Calculated properties

Crystal	Case	Method	Remark	Harmonic O-H stretch wavenumber [cm-1]	O-H bond length [Å]	Bader charge of H [e]
H at an interstitial site in amorphous In-Sb oxide (In:Sb = 5:1 at. ratio)	charge -1 (hydroxyl), O–In bond lengths 2.09, 2.09 and 2.53 Å, H to next O 1.43 Å	r²SCAN	a learned potential made the glass; this method's wavenumbers just missed their lab check	2368	1.034	0.62
H at an interstitial site in amorphous Sn-Zn oxide (Sn:Zn = 1:1 at. ratio)	hydroxyl on Zn and Sn (O–metal distances 1.91 and 2.04 Å in that order), charge -1, closest O to H outside the hydroxyl at 1.85 Å	r²SCAN	a learned potential made the glass; this method's wavenumbers just missed their lab check	3509	0.976	0.63
H at an interstitial site in amorphous In-Ta oxide (In:Ta = 5:1 at. ratio)	charge +1 (hydroxyl), O–In bond lengths 2.25, 2.25 and 2.43 Å, H to next O 1.93 Å	r²SCAN	a learned potential made the glass; this method's wavenumbers just missed their lab check	3495	0.978	0.59
interstitial H in amorphous In-Al oxide (In:Al = 2:1)	charge -1, as a hydroxyl whose O is bonded to In at 2.10 Å, In at 2.25 Å, with the next O 1.73 Å from H	r²SCAN	a learned potential made the glass; this method's wavenumbers just missed their lab check	3268	0.987	0.60
H at an interstitial site in amorphous In-La oxide (In:La = 5:1 at. ratio)	charge -1 (hydroxyl), O–In bond lengths 2.09, 2.19 and 2.29 Å, H to next O 1.78 Å	r²SCAN	a learned potential made the glass; this method's wavenumbers just missed their lab check	3328	0.985	0.59